Compound  Symmetry  Case  Functional  Remark  Result
reaction CH3O* + NH3* → CH3OH* + NH2* on the Hf/N-terminated HfN(100) surface  -  -  r2SCAN+rVV10//rev-vdW-DF2  not checked against measurements  reaction energy at infinite separation of the adsorbed species 0.97 eV
unpassivated RuO2(110) surface  -  etch step CHF3(g) → CHF2 (on 1 O and 1 Ru) + F (on 1 Ru) (CHF3 breaking its C-F bond), in-plane supercell area: 1.18 nm2  transition-state theory on rev-vdW-DF2//r2SCAN+rVV10  not checked against measurements; its electronic state is in doubt; r2SCAN+rVV10's magnetism here may be an artefact  log10 of the reaction rate per free site (s⁻¹) from the gas at 1 Torr and 25 °C -14.2; log10 of the reaction rate per free site (s⁻¹) from the gas at 1 Torr and 250 °C -7.6; log10 of the reaction rate per free site (s⁻¹) from the gas at 1 Torr and 600 °C -3.8; log10 k (k in s⁻¹) at 25 °C, starting from the adsorbed state -11.7; log10 k (k in s⁻¹) at 250 °C, starting from the adsorbed state -1.3; log10 k (k in s⁻¹) at 600 °C, starting from the adsorbed state 4.3
bare tetragonal SrTiO3(001), TiO2-ended  -  ordered monolayer of the phosphonic acid C10H6F17O3P (R-PO(OH)2 → RPO3H* + H*, R = 1H,1H,2H,2H-perfluorodecyl, H* on a surface anion)  BEEF-vdW on rev-vdW-DF2 geometries  this kind of calculation missed its lab check  most stable coverage by energy per molecule (among 1.65, 2.2 and 3.3) 3.30 molecules/nm²
wurtzite beryllia  P63mc, no. 186  complex formed by a beryllium vacancy and a boron substitutional on beryllium, global-minimum configuration found for each charge state  HSE06  not checked against measurements  lowest principal value of the force dipole tensor at defect charge q = 0 (positive when it dilates the crystal) -3.6 eV; second-largest principal component of the elastic dipole tensor for charge state 0 (positive if the defect expands the lattice) 1.4 eV; elastic dipole tensor, max. principal value (q = 0, > 0 for expansion) 1.9 eV
W(110): C2H6* → 2 CH3*  -  -  harmonic transition-state theory on r2SCAN+rVV10//rev-vdW-DF2  the same calculation in rev-vdW-DF2 missed its lab check on barriers; only an estimate, as no saddle converged  base-10 logarithm of the forward reaction rate constant in s⁻¹ at 200 °C 0.8; base-10 logarithm of the forward reaction rate constant in s⁻¹ at 300 °C 3.0; base-10 logarithm of the forward reaction rate constant in s⁻¹ at 400 °C 4.5; 300 °C reverse rate constant per site at unit coverages, log10(k/s⁻¹) -7.8; base-10 logarithm of the reactive sticking coefficient at 300 °C -8.5
migration of the O atom deeper into RuAl at its Al-terminated (100) surface  -  initial state: most stable surface site, final state: most stable subsurface site down to 2.15 Å, moving atom: the most weakly adsorbed of 7 O per cell (9.8 nm⁻²), others remain adsorbed  rev-vdW-DF2 + harmonic transition-state theory  not checked against measurements; the layer reconstructs the surface, and other reconstructions may be lower; a whole plane shifted sideways, so it may depend on the slab's size; rough, as the saddle is mainly a motion of other atoms; the saddle leads to a state with another adatom moved  lg(k/s⁻¹) at 200 °C 1.7; lg(k/s⁻¹) at 300 °C 3.7; lg(k/s⁻¹) at 400 °C 5.1
α-cristobalite SiO2(101) with 4.9 single silanols per nm²  -  surface O atom (bonded to Si, and to Zr of the adsorbate; 0.2 Å above the adsorbate-free surface's top heavy atom) beside the adsorbed product of the step O-Zr(MeCp)2(OMe)* + O3 → O-Zr(MeCp)(OMe)(MeCpO3)* (earlier: Zr(MeCp)2Me(OMe) binds at O-H and loses Me as CH4), coverage 0.61 per nm²  r2SCAN ΔSCF on r2SCAN+rVV10 geometries  its lab check passed, but had no case like this; the product may have lower forms  O 1s binding energy (referenced to the vacuum level of the adsorbate-free surface, calibrated to one measured line) 537.00 eV; O 1s core-level shift with respect to the substrate line -0.97 eV; O 1s BE shift from the substrate line (initial-state part only) -0.15 eV; screening component of the substrate-referenced oxygen 1s binding-energy shift -0.82 eV
fluorinated hexagonal La2O3(0001), with 15.0 F per nm²  -  band of the antisymmetric La-O stretch of O bonded to three La (one mode per cell), slab model with a cell area of 1.2 nm²  PBEsol  not checked against measurements; one of several forms of this termination; rough, from few k-points  IR band intensity per simulation cell (sum over both field directions parallel to the surface) 55 km/mol
GeO2 glass  -  reaction Ge-O + NH3 → Ge-NH2 + H-O of one molecule with one Ge-O bond, at one Ge–O–Ge linkage of 142°, 1.76 Å breaking bond selected for a low-energy final state, target Ge bonded to 4 O, leaving O to 2 Ge  transition-state theory on r2SCAN+rVV10  not checked against measurements; a learned potential made the glass; no tunnelling or back reaction  log10 of the attempt frequency in s⁻¹ at 900 °C, including the zero-point energy factor 12.9
amorphous InGaZnO_x (In/Ga/Zn molar ratio 2/1/2)  -  hydroxyl's H at interstitial H (charge -1; with two electrons trapped on metals)  r²SCAN  such values missed their lab check, which had only other elements; a learned potential made the glass; most sites may ionize in a larger cell; some sites aren't minima in HSE06; most sites include a lasting rearrangement of the glass; most sites are probably less stable than at charge +1  arithmetic mean of the ²H C_Q magnitudes at the 7 sites where the O carrying the H is bound to 2 In and 1 Zn 0.225 MHz; arithmetic mean of the ²H C_Q magnitudes at the 6 sites where the O carrying the H is bound to 1 In and 2 Zn 0.259 MHz
reaction Rh(Cp)* → Rh(cyclo[CCHCHCHCH])* + H* on Si-terminated MnP-type RhSi(011) (axes b < a < c) precovered with 15.2 Si per nm²  -  periodic surface cell of 1.58 square nanometres  rev-vdW-DF2  this method missed its lab check on clean surfaces' barriers; the surface itself rearranges; it binds differently on the clean surface  ΔETS relative to the clean surface (gas-phase reference for both) -0.43 eV
Al2O3 on GaN(0001)  -  N atom (bonded to 3 Ga at 1.83 to 1.85 Å; 2.2 Å from the defect's centre; 1.3 Å into the GaN from the interface at the Ga face (0001) of GaN) at a Ga vacancy (charge -3; 3.4 Å into the GaN from the interface at the Ga face (0001) of GaN) in a stack  HSE06  one small model of the interface; the glass has partly ordered; includes a wider rearrangement of the stack  IAO atomic charge of nitrogen in the electronic ground state -0.91 e
single Zr atom on suspended single-layer 1H-MoTe2 with one V_Te in the top face  -  -  r2SCAN+rVV10  not checked against measurements; from below, a trap on the path costs more to leave; leaving the opening costs more  energy barrier for penetration through the sheet from above, measured from the landing site 4.25 eV; crossing barrier from the lower face to the upper face, with the landed adatom as initial state 0.18 eV
SrF2(111) surface  -  reaction Sr* + F* + SiBr4(g) → SrBr* + SiFBr3(g) at a top Sr atom (originally bonded to 7 F), in-plane supercell area: 1.29 nm2  RPBE//r2SCAN+rVV10  not checked against measurements  reaction energy of ligand uptake -0.52 eV
amorphous Ga-Zn oxide (Ga:Zn = 1:2)  -  O atom (bonded to 2 Ga and 1 Zn at 1.82 to 1.95 Å), defect-free, quenched sample 6  HSE06 on r2SCAN geometries  such values missed their lab check; a learned potential made the glass  NQCC C_Q for ¹⁷O 5.11 MHz
β-gallium(III) oxide  -  complex formed by the lithium interstitial and a nitrogen substitutional on oxygen, charge +1, spin 1/2, on the O site with 3 Ga at a mean 1.87 Å, about C1 symmetry, nucleus: Ga with 4 O at 1.82 to 1.88 Å, 3.41 Å from the atom with the most spin  r2SCAN on HSE06 geometries  the isotropic part lacks core polarization; in a test radical the isotropic part was over 25% off the all-electron value  isotropic hyperfine parameter a(⁶⁹Ga) -7.99 MHz; ⁶⁹Ga anisotropic hyperfine parameter b (A∥ = a + 2b) 0.42 MHz
B atom occupying an Ta site in amorphous Ta39Al14N47  -  averaged over sites  RPBE on r2SCAN geometries  not checked against measurements; a learned potential made the glass; only 1 site gave a value; sites were chosen for an easy hop of the host's atom  binding energy with an adjacent tantalum vacancy, positive when binding is favorable -0.31 eV; difference in vacancy-mediated diffusion activation energy from Ta self-diffusion, taken as barrier difference less vacancy binding energy -0.18 eV
clean anatase TiO2(101)  -  Si atom (in ClH2Si; bonded to 2 H and Cl, and to O of the surface) of reacted SiH2Cl2 (split into ClH2Si (on O and Ti) and Cl (on Ti)), surface concentration Γ = 0.86 nm⁻²  r2SCAN on r2SCAN+rVV10 geometries  other products may be lower  Bader effective charge of silicon in the ground state 2.82 e; Bader charge on core-ionised Si, counting the hole's positive charge 2.28 e; ΔN_Bader of the adsorbate (core-hole state minus ground state, overestimates charge transfer) 0.32
platinum dialuminide  Fm-3m, no. 225  freestanding [100]-oriented nanowire, 1.15 nm in diameter,, 36 atoms per unit cell, composition Al24Pt12  r²SCAN  not checked against measurements; partly reconstructed from the ideal cut  per-atom excess energy E_exc vs. bulk (0 K) 0.618 eV/atom; excess energy normalized by the nominal surface area at 0 K 1.67 J m-2
surface step CH3CH2OH* + F* → CH3CH2O* + HF* on an Ru(0001) slab carrying 11.8 preadsorbed F atoms per nm²  -  periodic surface cell of 1.02 square nanometres  harmonic transition-state theory on rev-vdW-DF2  this method missed its lab check on clean surfaces' barriers; an adsorbed state may be short-lived  300 °C reverse rate constant per site at unit coverages, log10(k/s⁻¹) 1.8
amorphous InGaZnO_x (In/Ga/Zn molar ratio 10/1/1)  -  O atom (neighbours Ga at 1.88 Å (which has 5 O), Zn at 1.93 Å (4 O), In at 2.13 Å (5 O); 1.88 Å from the defect) at an O vacancy (charge +2; the missing O was bonded to 2 In and 1 Zn; nearest metals Zn at 2.2 Å, In at 2.3 Å, In at 2.9 Å, Ga at 3.0 Å and In at 3.6 Å)  LAK on r2SCAN geometries  such values missed their lab check; a learned potential made the glass  NQCC C_Q for ¹⁷O 3.21 MHz; η (EFG) 0.56
wurtzite AlN  P63mc  Au on Al's site, charge +1, spin 3/2, about C3v symmetry, nucleus: Al with 4 N at 1.87 to 1.89 Å, 3.17 Å from the atom with the most spin, mean of 6 alike  r2SCAN on HSE06 geometries  the sign means little, as η is near 1  ²⁷Al quadrupolar coupling constant -2.90 MHz
the aqueous cleavage of the Si-O bond of SiF3-OSi(OH)3 (a cluster model of SiO2) by HF  -  2 further explicit waters, etchant at 1 mol/L, associative path  r2SCAN-D4/SMD//B3LYP-D4  this method missed its lab check  Gibbs free energy of association of the separated reactants into the reactant complex at 25 °C 12.0 kJ/mol; Gibbs energy of activation for TS1 measured from the separated reactants (Si-F formation and H transfer, 25 °C) 22.4 kJ/mol; free-energy difference at 25 °C (first intermediate, an adduct, minus separated reactants) -5.4 kJ/mol; ΔG‡ of TS2 (Si–O bond making with H transfer, 25 °C) measured from the separated reactants 32.7 kJ/mol; ΔG(IM2) relative to isolated reactants (adduct, T = 25 °C) 4.0 kJ/mol; TS3 free energy vs. free reactants (H transfer with Si-O bond rupture, 25 °C) 15.5 kJ/mol
monoclinic zirconium dioxide  P21/c, no. 14  complex formed by a carbon substitutional on oxygen and a carbon substitutional on oxygen, charge +1, spin 1/2, on the O site with 3 Zr at a mean 2.09 Å and the O site with 3 Zr at a mean 2.09 Å, about C1 symmetry, nucleus: Zr with 5 O at 2.09 to 2.20 Å and 2 C at 2.24 to 2.33 Å, 2.33 Å from the atom with the most spin  PBEsol on HSE06 geometries  -  Voronoi atomic spin population ρ 0.172 electrons
amorphous oxide of In and Zn in the atomic ratio 1:5  -  O atom (bonded to 1 In and 3 Zn; 2.67 Å from the defect) at interstitial H (charge -1; as H on metal; nearest metals Zn at 1.6 Å, Zn at 1.8 Å, Zn at 2.2 Å, Zn at 3.3 Å and Zn at 3.3 Å)  LAK on r2SCAN geometries  such values missed their lab check; a learned potential made the glass; usually not the lowest form at this charge; includes a lasting rearrangement of the glass  NQCC C_Q for ¹⁷O -2.90 MHz
polar HfO2 (Pca2_1, No. 29) with 12.5% Y occupancy of the cation positions, the dopants grouped on adjoining sites and 3.12% of the O positions left empty to compensate  -  polarization flipped uniformly in a stress-free Hf28Y4O62 cell, polar layers and nonpolar spacers trading roles  r2SCAN+rVV10  -  transition-state volume per cation 33.92 Å^3; computed E_gap (at the transition state) 4.35 eV
amorphous InGaZnO_x (In/Ga/Zn molar ratio 5/1/6)  -  16 non-hydroxyl O atoms (those within 4 Å of the defect) at an O vacancy holding two H (charge +2; as one H on metal and a hydroxyl; the missing O was bonded to 1 In and 2 Zn; nearest metals Zn at 1.9 Å, Zn at 2.0 Å, In at 2.2 Å, Zn at 2.7 Å and Zn at 3.1 Å)  r²SCAN  not checked against measurements; a learned potential made the glass; without the cell's charged background, about 0.2 eV higher per unit of positive charge  initial-state contribution to the mean oxygen 1s binding-energy shift from the same atoms in the absence of the defect -0.06 eV
hexagonal gallium(III) nitride  -  complex formed by a cadmium substitutional on gallium and a cadmium substitutional on gallium, spin magnetic moments of 2 and 1 μB in charge states 0 and -1, respectively  DD-r2SCAN  such values missed their lab check  ħΩ (charge 0, 0/-1 configuration coordinate) 29 meV; lattice relaxation energy in charge state -1, starting from the relaxed structure of charge state 0 0.41 eV; Huang–Rhys factor on the q = -1 potential energy surface, starting from the q = 0 structure 8.9; ħΩ (charge -1, 0/-1 configuration coordinate) 36 meV; photoluminescence linewidth at 0 K for recombination of a conduction-band electron with the defect in charge state 0 0.36 eV
2H-MoS2  P63/mmc  F on S's site next to Ta on Mo's site, 2H polytype, at the measured lattice, charge 0, atom: S with 2 Mo at 2.41 to 2.42 Å and 1 Ta at 2.43 Å, 2.4 Å from the defect  r²SCAN  -  ground-state partial charge on sulfur from Bader analysis -0.72 e; defect-induced change in the Bader charge on sulfur -0.09 e
an O vacancy near the interface of amorphous Al2O3 on monolayer MoS2  -  4.8 Å into the amorphous Al2O3 from interface 2, at a site bonded to 3 Al  HISS  one site in one model; shallow levels aren't counted; a lower structure may be missing  thermodynamically stable charge state over the entire 1L-MoS2 band gap 2 e
diamond-cubic Ge  Fd-3m  C on Ge's site next to S on Ge's site, net spin 1 μB at charge +1 and 0 μB at charge 0  HISS  such values missed their lab check  lattice relaxation energy in charge state +1, starting from the relaxed structure of charge state 0 0.15 eV; Huang–Rhys factor on the q = +1 potential energy surface, starting from the q = 0 structure 6.7; ħΩ (charge +1, +1/0 configuration coordinate) 22 meV; lattice relaxation energy in charge state 0, starting from the relaxed structure of charge state +1 0.16 eV; Huang–Rhys factor on the q = 0 potential energy surface, starting from the q = +1 structure 6.4; ħΩ (charge 0, +1/0 configuration coordinate) 24 meV
zinc-blende GaAs  F-43m  O on As's site next to Si on Ga's site, charge +1, spin 1/2, about C1 symmetry, nucleus: Ga with 3 As at 2.45 to 2.48 Å, with the most spin  HSE06  this charge is never the stable one; the isotropic part lacks core polarization  gallium-69 hyperfine parameter along the principal axis of weakest coupling 1648 MHz; intermediate-magnitude principal value of the ⁶⁹Ga hyperfine tensor 1651 MHz; ⁶⁹Ga principal hyperfine coupling constant (largest in magnitude) 1877 MHz